First-principles data

compound, space group, system, theory, remark, result
RuTa2(110) surface, "P4/mmm, #123", 4.5 Å thick film, BEEF-vdW, -, work function 4.59 eV
SnCdEu(10-10) surface, "P63mc, #186", 4.2 Å thick film, HISS, doubtful, density of electronic states g(E) within roughly 0.2 eV on either side of the Fermi level 0.185 states/eV per atom
monoclinic GeO2, P21/c, "(001) surface, 4.4 Å film", MS-B86bl, -, IP 7.00 eV
Hf3S4Te2, "P3m1, #156", "neutral Hf monovacancy (site 2 of 3), 36-site supercell, all Δμ = 0 relative to the elemental phases", r2SCAN, doubtful: it includes the strain energy of another functional's geometry, energy of formation 7.81 eV
AlCu2Ti3, "P4/mmm, #123", -, HSE06, -, density of electronic states g(E) within roughly 0.4 eV on either side of the Fermi level 0.750 states/eV per atom
IrIn, C2/m, -, PET-OMAD-S (machine-learned potential), -, average volume per atom 17.9 A^3/atom
khatyrkite (CuAl2), -, "Mg substituting for Cu, 12.5% Mg-doped", PBEsol, "doubtful: the k-mesh, or the interpolation on it, may be too coarse", density of electronic states g(E) within roughly 0.4 eV on either side of the Fermi level 0.334 states/eV per atom
Al5Ag4, "P-1, #2", "Pd substituting for Ag (site 1 of 2), 1 out of 16", PBEsol, -, ΔE_sub -1.40 eV